Q: What does CCSD(T)//ωB97X-D3(BJ) give for gaseous RuH3 (name: ruthenium trihydride) (remark: not checked against measurements)?
A: The vertical ionization energy is 8.86 eV, the adiabatic ionization energy (the cation is rearranged) is 7.80 eV and the vertical electron affinity is 1.00 eV.

Q: What does r2SCAN give for Nᵢ in platinum (Pt) in Fm3̄m (ground-state configuration, N adjacent to 4 Pt) (remark: run without spin, though r2SCAN would give the crystal moments; rough, from a coarse k-mesh)?
A: The relaxation volume is 11.9 Å³.

Q: What does LAK ΔSCF on r²SCAN geometries give for an O atom (of a hydroxyl; neighbours Zn at 2.04 Å (which has 4 O), In at 2.10 Å (4 O); H at 0.992 Å; 0.99 Å from the defect) at interstitial H (charge -1; as a hydroxyl; nearest metals Zn at 2.6 Å, Ga at 2.7 Å, In at 2.7 Å, Zn at 2.8 Å and Ga at 2.8 Å) in InGaZnO₄ in the amorphous phase (remark: a learned potential made the glass; metals trap two of the electrons, and in HSE06 such forms are almost never as stable as charge +1; without the cell's charged background, about 0.2 eV higher per unit of positive charge)?
A: The core-level O 1s binding-energy shift (relative to its element's mean in the defect-free film) is 0.90 eV.

Task: estimate the PBE0-D3(BJ)//ωB97X-D3(BJ) (ωB97X-V for some structures) result for the post-reactive complex for MoOF₄ + AlCl₃ → MoOClF₃ + AlCl₂F (ligand exchange, gas phase) (singlet state) (remark: not checked against measurements).
Answer: enthalpy at 298 K relative to the separated reactants -125.0 kJ/mol

Task: estimate the r²SCAN + T-matrix and Boltzmann transport result for As_{Ge} in rutile germanium oxide in P4₂/mnm (defect charge +1, conc. 1E20 cm-3, w/o free-carrier scattering, directional avg.) (remark: this method missed its lab check on dopants that give free carriers; the defect's scattering is probably a little low; the change in the bonds probably reaches beyond the atoms calculated).
Answer: lattice thermal conductivity at 300 K (with only the defect's force-constant change) 51.5 W/(m K)

Q: What does HSE06 give for F_O in amorphous In-Ga-Zn-O (In:Ga:Zn = 2:1:1) (where the host O atom was bonded to Ga at 1.86 and 1.88 Å, to Zn at 2.10 Å and to In at 2.14 Å) (remark: a learned potential made the glass; not checked against measurements; one site in one model)?
A: The reaction energy of filling the O vacancy (negative if favourable) (from ½F2, charge 0 when empty and +1 when filled, Fermi level at the conduction band minimum) is -4.17 eV and the reaction energy of filling the O vacancy (negative if favourable) (from ½F2, charge +2 when empty and +1 when filled, Fermi level at the conduction band minimum) is -4.36 eV.

Task: estimate the optB88-vdW//rev-vdW-DF2 result for CH₃ adsorbed on the Cp-precovered, Al/Ni-terminated NiAl(110) surface (2.4 Cp/nm²) (slab cell with a surface area of 1.64 nm²) (remark: the same calculation in rev-vdW-DF2 missed its lab check on clean surfaces; the search may have missed a lower arrangement of the layer; the clean surface's cell may differ in width).
Answer: change in adsorption energy from the clean surface (positive if weaker) 0.05 eV

Q: What does r²SCAN + Boltzmann transport give for D022 tantalum trialuminide (Al3Ti-type structure) (remark: this method missed its lab check)?
A: The phonon-limited resistivity at 295 K (along a) is 23.1 μΩ cm, the phonon-limited resistivity at 295 K (along c) is 25.0 μΩ cm and the phonon-limited resistivity at 295 K (averaged over directions) is 23.7 μΩ cm.

Task: estimate the DD-RSH-CAM result for Pt_{Mg} in magnesia (MgO).
Answer: distance from the Pt atom to its nearest neighbour, O (charge +2) 2.00 Å, displacement of the Pt atom from the lattice site (charge +2) 0.01 Å, distance from the Pt atom to its nearest neighbour, O (charge +1) 2.05 Å, displacement of the Pt atom from the lattice site (charge +1) 0.00 Å, distance from the Pt atom to its nearest neighbour, O (charge 0) 2.22 Å and displacement of the Pt atom from the lattice site (charge 0) 0.00 Å

Q: What does ωB97X-D3(BJ) give for gaseous TaCl4(OiPr)⁺ (doublet, cation of: tetrachloro(isopropoxo)tantalum)?
A: The zero-point energy is 2.836 eV.

Task: estimate the r²SCAN+rVV10 result for HBr adsorbed on the clean Ni(111) surface (coverage 1.20 per nm², reacted: split into Br (on Ni) and H (on Ni), 1 Br-H bond opened) (remark: this method missed its lab check; other products may be lower).
Answer: reactive adsorption energy from the gas (negative if exothermic) -2.46 eV

Task: estimate the optB88-vdW//rev-vdW-DF2 result for CH₂NHC/δ-Ni₂Si(100) (Ni-terminated, axes b < a < c) (remark: the same calculation in rev-vdW-DF2 missed its lab check).
Answer: formation energy (against CH4(g), NH3(g) and H2(g)) 3.35 eV

Task: estimate the HSE06-D3//r²SCAN+rVV10 result for CF2 adsorbed on hydroxylated α-Al2O3(0001), with 15.3 bridging OH per nm² (coverage 0.73 per nm², intact) (remark: not checked against measurements).
Answer: adsorption energy (negative if bound) -0.58 eV

Q: What does RPBE give for a surface Si vacancy on Si-terminated RhSi(111) (B20 structure) (unreconstructed surface, lowest-energy termination) (remark: the same calculation in r2SCAN missed its lab check on pure metals' adatoms; this ideal face wouldn't be stable in equilibrium)?
A: The migration barrier is 0.98 eV and the activation energy of diffusion, formation plus migration (stoichiometric crystal at 300 °C) is 1.33 eV.

Q: What does PBEsol on rescaled r²SCAN geometries give for the Al–Al solute pair (both atoms on Ru lattice sites) in ruthenium metal (Ru) in P6₃/mmc (d = 5.05 Å vs 5.06 Å on the ideal lattice, 1 host neighbor in common, 96-site cell) (remark: the same calculation in r2SCAN missed its lab check on indium's pairs in Cu and Ag; the interaction reaches far, so further shells and periodic images may matter)?
A: The binding energy (positive if they attract) is 0.099 eV.

Task: estimate the PBE0-D4//rev-vdW-DF2 result for solid Hf(C9H27Si4)(NMe2)3 (C9H27Si4 has SMILES C[Si](C)(C)[Si-]([Si](C)(C)C)[Si](C)(C)C) (molecular crystal, space group R3c, Z = 2 in the primitive cell) (remark: the same calculation in rev-vdW-DF2 missed its lab check on differences between like compounds).
Answer: static sublimation energy (no vibrations) 113.7 kJ/mol, sublimation enthalpy at 298 K 110.6 kJ/mol and D4 dispersion part of the static sublimation energy 132.0 kJ/mol

Task: estimate the ωB97M-V//ωB97X-D3(BJ) result for the gas-phase dissociation Hf(CF3)Cl3⁺ (rearranged) → HfCl3 + CF3⁺ (remark: not checked against measurements).
Answer: dissociation energy at 0 K 2.32 eV

Q: What does RPA on r²SCAN's orbitals give for an additional K atom in phosphosilicate glass (PSG) containing one P atom for every eight Si atoms (+1 charge state, average over supercells) (remark: not checked against measurements; the glass is a bond-switching model; from 1 of 3 cells)?
A: The change from r2SCAN in the barrier to migrate 10 Å from its lowest site is 0.00 eV.

Task: estimate the r2SCAN result for a stack of amorphous HfO2 and amorphous SiO2 between TiN(001) electrodes with 1.7 more O per nm² (interface 2 (with the amorphous SiO2)) (remark: one small model of the interface; the same calculation in HSE06 failed its lab check on electron barriers).
Answer: hole barrier from the Fermi level to the oxide's VBM 3.56 eV

Q: What does r2SCAN give for tetragonal (P42/nmc) Hf0.5Zr0.5O2 with Zn on 3.12% of the cation sites and compensating vacancies on 1.56% of the O sites (clamped to the polar phase's (111) plane at 0% biaxial strain, in its own lowest orientation, one quasi-random Zr16Hf15ZnO63 cell) (remark: the same calculation in r2SCAN+rVV10 missed its lab check)?
A: The mean static permittivity (at fixed strain) is 65.5, the static permittivity normal to the film (at fixed strain, with its fourfold axis at about 55° to the film's normal) is 78.9, the lowest principal static permittivity (at fixed strain) is 19.5, the middle principal static permittivity (at fixed strain) is 74.4 and the highest principal static permittivity (at fixed strain) is 102.4.

Task: estimate the r²SCAN with semicore states result for an O atom (bonded to 3 In at 2.03 to 2.11 Å) in In₂O₃ in the amorphous phase (no defects, quench #4) (remark: such values missed their lab check; a learned potential made the glass).
Answer: quadrupole coupling C_Q of ¹⁷O 2.95 MHz

Q: What does a collision-limit estimate on ωB97M(2)//PBE0-D3(BJ) with Lindemann falloff give for the gas-phase reaction Al(Me-amd)Cl2 → AlCl2 + Me-amd (Me-amd: N,N'-dimethylacetamidinate) (remark: not checked against measurements)?
A: The log10 of an upper bound on the rate constant in s⁻¹ (300 °C, in 100 Pa of N2) is -27.6.

Q: What does LAK on r²SCAN geometries give for β-Ga₂O₃ (C2/m) containing Sb_Ga defects at 9.5×10²⁰ cm⁻³ (2.5% of all Ga sites) (dopants: neutral and periodic, site neighbors: 6 O, lattice: undoped r2SCAN, site symmetry: m, SOC: off) (remark: not checked against measurements)?
A: The band velocity relative to the undoped band's (corrected for the array's band folding, conduction band, at the level that one electron per dopant would reach) is 0.93, the spectral weight kept by the unfolded band (conduction band, at the level that one electron per dopant would reach) is 84 %, the share of the band on Sb (conduction band, at the level that one electron per dopant would reach) is 2.9 % and the share of the band on the replaced atom before doping (conduction band, at the level that one electron per dopant would reach) is 1.3 %.

Q: What does B2GP-PLYP-D3(BJ)//ωB97X-D3(BJ) give for the gas-phase reaction e + Si₂H₃ → SiH₂Si + H⁺ + 2e (parent molecule: disilenyl radical) (remark: not checked against measurements)?
A: The thermochemical threshold energy at 0 K is 16.30 eV.

Task: estimate the LAK on r²SCAN geometries result for an O atom (bonded to 2 Ga and 1 Zn at 1.82 to 1.99 Å) in amorphous InGaZnO_x (In/Ga/Zn molar ratio 2/2/1) (no defects, quench #7) (remark: such values missed their lab check; a learned potential made the glass).
Answer: quadrupole coupling C_Q of ¹⁷O 4.76 MHz

Task: estimate the detailed balance with unit sticking on optB88-vdW//rev-vdW-DF2 result for MoOBr₄ adsorbed on tetragonal MoSi₂(110) with mixed Mo/Si termination (remark: the same calculation in rev-vdW-DF2 missed its lab check on binding energies).
Answer: log10 of the desorption rate constant in s⁻¹ (200 °C) -40.1, log10 of the desorption rate constant in s⁻¹ (300 °C) -30.0 and log10 of the desorption rate constant in s⁻¹ (400 °C) -23.0

Q: What does B2GP-PLYP-D3(BJ)//ωB97X-D3(BJ) give for the gas-phase dissociative electron attachment e⁻ + Ni(CO)(CNMe) → Ni(CNMe)⁻ + CO (CNMe: methyl isocyanide) (remark: not checked against measurements; the double hybrid and the other functionals disagree)?
A: The thermochemical threshold energy at 0 K is 3.76 eV.

Q: What does r2SCAN give for the Hf adatom on the Al-terminated D0_22-Al₃Hf(001) surface (outermost atoms shifted to the lowest-energy configuration found without enlarging the as-cut cell) (remark: not checked against measurements; its lowest form is Hf on Al's site plus Al adatom; uses lower magnetic states in which it wasn't relaxed)?
A: The effective formation energy (against the bulk, stoichiometric crystal at 300 °C) is 0.73 eV.

Task: estimate the r²SCAN on r²SCAN+rVV10 geometries result for the adsorbed product of the step O-MoCl4* + HCOOH → O-MoCl3(O2CH)* + HCl (earlier: MoCl5 binds at O-H and loses Cl as HCl) on low-cristobalite SiO₂ (101) facet terminated by single silanols at 4.9/nm² (adsorbate coverage of 0.61 per nm²) (remark: the product may have lower forms).
Answer: shift of the vacuum level by the adsorbate (relative to the adsorbate-free surface) -0.12 eV

Q: What does ωB97M-V//ωB97X-D3(BJ) give for gaseous SiCl2BrI (name: bromodichloroiodosilane)?
A: The I 5p share of the orbital emptied by vertical ionization is 85 %, the Br 4p share of the orbital emptied by vertical ionization is 11 % and the root-mean-square radius of the orbital emptied by vertical ionization is 1.9 Å.

Q: What does rev-vdW-DF2 give for the band of the antisymmetric C-H stretch of CH3 bonded to N (the lower in wavenumber of 2 such; one mode per cell) at the reacting site after the step N-H* + Hf(NEtMe)4 → N-Hf(NEtMe)3* + HNEtMe on AlN(101̄0) with 1 ML NH₂ atop surface Al and 1 ML H atop surface N (one per site) (0.9 nm² per periodic cell) (remark: the product may have lower forms)?
A: The mean length of the stretching bonds is 1.111 Å.

Q: What does ωB97X-D3(BJ) give for gaseous Co(SiH3) (name: (silyl)cobalt)?
A: The Co-Si distance is 2.334 Å.